Relaxed structures from a DFT study of the step NMe2* → MeN=CH2* + H* (earlier: NMe2 is adsorbed alone) on bare Ru(0001)

They can include metastable forms, forms that only their symmetry keeps from distorting, and reference structures, such as a clean host or a free molecule. Many lattices were held, and may come from another functional. Learned potentials proposed many of the starting structures, and made any amorphous part.

A slab (2 C, 6 H, 1 N and 64 Ru atoms), relaxed in r2SCAN+rVV10 with the first 32 atoms held:
73
Lattice="10.788 0 0 -5.394 9.3427 0 0 0 20" pbc="T T F"
Ru 0 1.557 4.75
Ru 2.697 1.557 4.75
Ru 5.394 1.557 4.75
Ru 8.091 1.557 4.75
Ru -1.348 3.893 4.75
Ru 1.348 3.893 4.75
Ru 4.045 3.893 4.75
Ru 6.743 3.893 4.75
Ru -2.697 6.228 4.75
Ru 0 6.228 4.75
Ru 2.697 6.228 4.75
Ru 5.394 6.228 4.75
Ru -4.045 8.564 4.75
Ru -1.348 8.564 4.75
Ru 1.348 8.564 4.75
Ru 4.045 8.564 4.75
Ru 1.348 0.779 6.876
Ru 4.045 0.779 6.876
Ru 6.743 0.779 6.876
Ru 9.44 0.779 6.876
Ru 0 3.114 6.876
Ru 2.697 3.114 6.876
Ru 5.394 3.114 6.876
Ru 8.091 3.114 6.876
Ru -1.348 5.45 6.876
Ru 1.348 5.45 6.876
Ru 4.045 5.45 6.876
Ru 6.743 5.45 6.876
Ru -2.697 7.786 6.876
Ru 0 7.786 6.876
Ru 2.697 7.786 6.876
Ru 5.394 7.786 6.876
Ru 0.012 1.548 9.003
Ru 2.713 1.553 8.998
Ru 5.4 1.553 9.002
Ru 8.102 1.552 8.996
Ru -1.343 3.892 9.003
Ru 1.367 3.894 8.984
Ru 4.053 3.876 8.996
Ru 6.751 3.888 9
Ru -2.687 6.22 9.003
Ru 0.016 6.232 8.997
Ru 2.693 6.231 8.997
Ru 5.418 6.232 9.005
Ru -4.039 8.564 9.001
Ru -1.337 8.56 9.005
Ru 1.357 8.557 9.001
Ru 4.054 8.558 9.001
Ru 1.359 0.756 11.043
Ru 9.431 0.759 11.047
Ru -0.026 3.091 11.04
Ru 5.419 3.097 11.046
Ru 8.073 3.11 11.048
Ru -1.358 5.462 11.042
Ru 4.087 5.472 11.027
Ru 2.7 7.809 11.048
Ru 5.412 7.804 11.049
Ru 4.055 0.776 11.052
Ru 6.751 0.781 11.054
Ru 2.682 3.155 11.114
Ru 1.38 5.41 11.113
Ru 6.774 5.448 11.05
Ru -2.691 7.784 11.05
Ru 0.005 7.787 11.052
N 2.028 4.282 12.807
H 0.167 3.208 13.102
H 3.876 5.347 13.135
C 0.999 3.69 13.663
C 3.043 4.864 13.687
H 1.427 2.901 14.297
H 3.503 4.091 14.316
H 0.528 4.457 14.291
H 2.604 5.646 14.321

A slab (2 C, 6 H, 1 N and 64 Ru atoms), relaxed in rev-vdW-DF2 with the first 32 atoms held:
73
Lattice="10.788 0 0 -5.394 9.3427 0 0 0 20" pbc="T T F"
Ru 0 1.557 4.75
Ru 2.697 1.557 4.75
Ru 5.394 1.557 4.75
Ru 8.091 1.557 4.75
Ru -1.348 3.893 4.75
Ru 1.348 3.893 4.75
Ru 4.045 3.893 4.75
Ru 6.743 3.893 4.75
Ru -2.697 6.228 4.75
Ru 0 6.228 4.75
Ru 2.697 6.228 4.75
Ru 5.394 6.228 4.75
Ru -4.045 8.564 4.75
Ru -1.348 8.564 4.75
Ru 1.348 8.564 4.75
Ru 4.045 8.564 4.75
Ru 1.348 0.779 6.876
Ru 4.045 0.779 6.876
Ru 6.743 0.779 6.876
Ru 9.44 0.779 6.876
Ru 0 3.114 6.876
Ru 2.697 3.114 6.876
Ru 5.394 3.114 6.876
Ru 8.091 3.114 6.876
Ru -1.348 5.45 6.876
Ru 1.348 5.45 6.876
Ru 4.045 5.45 6.876
Ru 6.743 5.45 6.876
Ru -2.697 7.786 6.876
Ru 0 7.786 6.876
Ru 2.697 7.786 6.876
Ru 5.394 7.786 6.876
Ru 0.011 1.549 9.007
Ru 2.711 1.554 9.004
Ru 5.399 1.555 9.006
Ru 8.1 1.553 9.001
Ru -1.344 3.894 9.008
Ru 1.365 3.895 8.991
Ru 4.051 3.878 9.002
Ru 6.749 3.889 9.005
Ru -2.688 6.221 9.008
Ru 0.013 6.232 9.002
Ru 2.691 6.232 9.003
Ru 5.415 6.232 9.009
Ru -4.04 8.566 9.006
Ru -1.339 8.561 9.011
Ru 1.355 8.559 9.006
Ru 4.051 8.559 9.006
Ru 4.088 5.474 11.04
Ru 1.357 0.76 11.06
Ru 4.053 0.778 11.068
Ru 6.749 0.781 11.07
Ru 9.432 0.763 11.063
Ru -0.031 3.09 11.054
Ru 5.416 3.099 11.062
Ru 8.075 3.111 11.063
Ru 2.682 3.154 11.131
Ru 1.376 5.412 11.132
Ru 6.769 5.449 11.066
Ru -1.356 5.461 11.058
Ru -2.694 7.785 11.066
Ru 0.005 7.787 11.068
Ru 2.699 7.808 11.065
Ru 5.409 7.802 11.064
N 2.033 4.283 12.83
H 0.163 3.206 13.123
H 3.892 5.353 13.149
C 1.002 3.688 13.691
C 3.053 4.868 13.71
H 1.435 2.891 14.326
H 3.517 4.088 14.344
H 0.53 4.462 14.328
H 2.612 5.658 14.349

A slab (2 C, 6 H, 1 N and 64 Ru atoms), relaxed in PBEsol with the first 32 atoms held:
73
Lattice="10.788 0 0 -5.394 9.3427 0 0 0 20" pbc="T T F"
Ru 0 1.557 4.75
Ru 2.697 1.557 4.75
Ru 5.394 1.557 4.75
Ru 8.091 1.557 4.75
Ru -1.348 3.893 4.75
Ru 1.348 3.893 4.75
Ru 4.045 3.893 4.75
Ru 6.743 3.893 4.75
Ru -2.697 6.228 4.75
Ru 0 6.228 4.75
Ru 2.697 6.228 4.75
Ru 5.394 6.228 4.75
Ru -4.045 8.564 4.75
Ru -1.348 8.564 4.75
Ru 1.348 8.564 4.75
Ru 4.045 8.564 4.75
Ru 1.348 0.779 6.876
Ru 4.045 0.779 6.876
Ru 6.743 0.779 6.876
Ru 9.44 0.779 6.876
Ru 0 3.114 6.876
Ru 2.697 3.114 6.876
Ru 5.394 3.114 6.876
Ru 8.091 3.114 6.876
Ru -1.348 5.45 6.876
Ru 1.348 5.45 6.876
Ru 4.045 5.45 6.876
Ru 6.743 5.45 6.876
Ru -2.697 7.786 6.876
Ru 0 7.786 6.876
Ru 2.697 7.786 6.876
Ru 5.394 7.786 6.876
Ru 0.012 1.549 8.985
Ru 2.71 1.553 8.98
Ru 5.399 1.554 8.983
Ru 8.1 1.553 8.977
Ru -1.343 3.892 8.985
Ru 1.364 3.894 8.961
Ru 4.054 3.877 8.978
Ru 6.75 3.889 8.982
Ru -2.688 6.221 8.984
Ru 0.013 6.231 8.979
Ru 2.693 6.232 8.979
Ru 5.415 6.231 8.987
Ru -4.04 8.565 8.982
Ru -1.338 8.56 8.986
Ru 1.356 8.557 8.982
Ru 4.052 8.558 8.982
Ru 1.356 0.755 11.009
Ru 4.056 0.774 11.015
Ru 6.748 0.78 11.018
Ru 9.433 0.762 11.012
Ru -0.026 3.092 11.012
Ru 5.42 3.096 11.011
Ru 8.074 3.11 11.012
Ru 6.77 5.449 11.014
Ru -1.36 5.462 11.008
Ru 4.085 5.471 11
Ru -2.693 7.784 11.014
Ru 0.002 7.79 11.016
Ru 2.7 7.814 11.013
Ru 5.409 7.802 11.013
Ru 2.68 3.16 11.068
Ru 1.381 5.405 11.068
N 2.034 4.283 12.742
H 0.156 3.202 13.023
H 3.897 5.357 13.049
C 1.007 3.689 13.59
C 3.05 4.867 13.611
H 1.433 2.885 14.222
H 3.523 4.09 14.244
H 0.526 4.458 14.228
H 2.615 5.661 14.25

A slab (2 C, 6 H, 1 N and 64 Ru atoms), relaxed in r2SCAN+rVV10 with the first 32 atoms held:
73
Lattice="10.788 0 0 -5.394 9.3427 0 0 0 20" pbc="T T F"
Ru 0 1.557 4.75
Ru 2.697 1.557 4.75
Ru 5.394 1.557 4.75
Ru 8.091 1.557 4.75
Ru -1.348 3.893 4.75
Ru 1.348 3.893 4.75
Ru 4.045 3.893 4.75
Ru 6.743 3.893 4.75
Ru -2.697 6.228 4.75
Ru 0 6.228 4.75
Ru 2.697 6.228 4.75
Ru 5.394 6.228 4.75
Ru -4.045 8.564 4.75
Ru -1.348 8.564 4.75
Ru 1.348 8.564 4.75
Ru 4.045 8.564 4.75
Ru 1.348 0.779 6.876
Ru 4.045 0.779 6.876
Ru 6.743 0.779 6.876
Ru 9.44 0.779 6.876
Ru 0 3.114 6.876
Ru 2.697 3.114 6.876
Ru 5.394 3.114 6.876
Ru 8.091 3.114 6.876
Ru -1.348 5.45 6.876
Ru 1.348 5.45 6.876
Ru 4.045 5.45 6.876
Ru 6.743 5.45 6.876
Ru -2.697 7.786 6.876
Ru 0 7.786 6.876
Ru 2.697 7.786 6.876
Ru 5.394 7.786 6.876
Ru 0.004 1.553 8.994
Ru 2.709 1.553 8.992
Ru 5.4 1.554 8.999
Ru 8.104 1.553 8.998
Ru -1.339 3.885 8.996
Ru 1.353 3.888 8.983
Ru 4.054 3.88 9.005
Ru 6.748 3.892 8.991
Ru -2.691 6.229 9.002
Ru 0.014 6.229 8.99
Ru 2.695 6.23 9.003
Ru 5.416 6.23 9.007
Ru -4.035 8.554 9
Ru -1.336 8.56 9.005
Ru 1.355 8.558 8.999
Ru 4.056 8.555 8.994
Ru 1.369 0.744 11.038
Ru 4.052 0.784 11.049
Ru 5.42 3.098 11.045
Ru 6.773 5.447 11.048
Ru -1.363 5.476 11.039
Ru 4.095 5.475 11.03
Ru 0.01 7.782 11.049
Ru 2.701 7.804 11.046
Ru 5.411 7.802 11.046
Ru 9.434 0.741 11.061
Ru 6.74 0.775 11.052
Ru -0.008 3.098 11.149
Ru 8.062 3.119 11.062
Ru 2.712 3.16 11.1
Ru 1.398 5.439 11.104
Ru -2.685 7.79 11.051
H 9.434 2.334 12.13
N 1.969 4.245 12.733
C 0.758 3.544 13.079
H 3.683 5.225 13.493
H 0.959 2.62 13.641
H 0.052 4.179 13.635
C 2.783 4.708 13.855
H 3.098 3.855 14.468
H 2.207 5.409 14.473

A slab (2 C, 6 H, 1 N and 64 Ru atoms), relaxed in rev-vdW-DF2 with the first 32 atoms held:
73
Lattice="10.788 0 0 -5.394 9.3427 0 0 0 20" pbc="T T F"
Ru 0 1.557 4.75
Ru 2.697 1.557 4.75
Ru 5.394 1.557 4.75
Ru 8.091 1.557 4.75
Ru -1.348 3.893 4.75
Ru 1.348 3.893 4.75
Ru 4.045 3.893 4.75
Ru 6.743 3.893 4.75
Ru -2.697 6.228 4.75
Ru 0 6.228 4.75
Ru 2.697 6.228 4.75
Ru 5.394 6.228 4.75
Ru -4.045 8.564 4.75
Ru -1.348 8.564 4.75
Ru 1.348 8.564 4.75
Ru 4.045 8.564 4.75
Ru 1.348 0.779 6.876
Ru 4.045 0.779 6.876
Ru 6.743 0.779 6.876
Ru 9.44 0.779 6.876
Ru 0 3.114 6.876
Ru 2.697 3.114 6.876
Ru 5.394 3.114 6.876
Ru 8.091 3.114 6.876
Ru -1.348 5.45 6.876
Ru 1.348 5.45 6.876
Ru 4.045 5.45 6.876
Ru 6.743 5.45 6.876
Ru -2.697 7.786 6.876
Ru 0 7.786 6.876
Ru 2.697 7.786 6.876
Ru 5.394 7.786 6.876
Ru 0.004 1.553 8.999
Ru 2.706 1.553 8.999
Ru 5.399 1.555 9.004
Ru 8.101 1.554 9.002
Ru -1.342 3.888 9.001
Ru 1.352 3.888 8.99
Ru 4.052 3.881 9.011
Ru 6.747 3.893 8.997
Ru -2.691 6.229 9.007
Ru 0.011 6.229 8.996
Ru 2.694 6.23 9.008
Ru 5.413 6.23 9.011
Ru -4.036 8.559 9.006
Ru -1.337 8.561 9.011
Ru 1.354 8.56 9.004
Ru 4.054 8.556 9
Ru 4.095 5.477 11.045
Ru 1.368 0.747 11.057
Ru 9.433 0.743 11.075
Ru 4.052 0.785 11.065
Ru 6.738 0.776 11.069
Ru 5.418 3.1 11.061
Ru 8.061 3.119 11.076
Ru 2.708 3.157 11.116
Ru 1.393 5.436 11.12
Ru 6.769 5.449 11.063
Ru -1.361 5.476 11.056
Ru -2.688 7.79 11.066
Ru 0.01 7.782 11.066
Ru 2.701 7.803 11.063
Ru 5.409 7.8 11.062
Ru -0.006 3.101 11.157
H 9.429 2.332 12.159
N 1.962 4.241 12.758
C 0.746 3.538 13.099
H 3.683 5.227 13.521
H 0.944 2.604 13.662
H 0.032 4.176 13.657
C 2.777 4.705 13.886
H 3.093 3.844 14.503
H 2.194 5.409 14.509

A slab (2 C, 6 H, 1 N and 64 Ru atoms), relaxed in PBEsol with the first 32 atoms held:
73
Lattice="10.788 0 0 -5.394 9.3427 0 0 0 20" pbc="T T F"
Ru 0 1.557 4.75
Ru 2.697 1.557 4.75
Ru 5.394 1.557 4.75
Ru 8.091 1.557 4.75
Ru -1.348 3.893 4.75
Ru 1.348 3.893 4.75
Ru 4.045 3.893 4.75
Ru 6.743 3.893 4.75
Ru -2.697 6.228 4.75
Ru 0 6.228 4.75
Ru 2.697 6.228 4.75
Ru 5.394 6.228 4.75
Ru -4.045 8.564 4.75
Ru -1.348 8.564 4.75
Ru 1.348 8.564 4.75
Ru 4.045 8.564 4.75
Ru 1.348 0.779 6.876
Ru 4.045 0.779 6.876
Ru 6.743 0.779 6.876
Ru 9.44 0.779 6.876
Ru 0 3.114 6.876
Ru 2.697 3.114 6.876
Ru 5.394 3.114 6.876
Ru 8.091 3.114 6.876
Ru -1.348 5.45 6.876
Ru 1.348 5.45 6.876
Ru 4.045 5.45 6.876
Ru 6.743 5.45 6.876
Ru -2.697 7.786 6.876
Ru 0 7.786 6.876
Ru 2.697 7.786 6.876
Ru 5.394 7.786 6.876
Ru 0.005 1.552 8.977
Ru 2.707 1.552 8.975
Ru 5.399 1.554 8.98
Ru 8.102 1.554 8.978
Ru -1.341 3.888 8.978
Ru 1.352 3.888 8.962
Ru 4.054 3.881 8.986
Ru 6.746 3.893 8.972
Ru -2.691 6.229 8.982
Ru 0.011 6.229 8.974
Ru 2.696 6.23 8.985
Ru 5.413 6.23 8.989
Ru -4.036 8.556 8.981
Ru -1.337 8.56 8.986
Ru 1.355 8.558 8.98
Ru 4.054 8.555 8.976
Ru 1.367 0.742 11.006
Ru 9.432 0.746 11.023
Ru 4.054 0.78 11.013
Ru 6.739 0.777 11.017
Ru 5.421 3.098 11.01
Ru 8.061 3.116 11.026
Ru 6.768 5.449 11.012
Ru -1.366 5.479 11.007
Ru 4.093 5.475 11.001
Ru -2.688 7.789 11.015
Ru 0.007 7.786 11.014
Ru 2.701 7.806 11.011
Ru 5.408 7.799 11.011
Ru -0.003 3.101 11.102
Ru 2.704 3.164 11.058
Ru 1.397 5.428 11.064
H 9.434 2.336 12.085
N 1.968 4.242 12.684
C 0.76 3.538 13.025
H 3.697 5.228 13.41
H 0.961 2.602 13.587
H 0.043 4.173 13.585
C 2.791 4.706 13.793
H 3.122 3.849 14.41
H 2.223 5.416 14.423
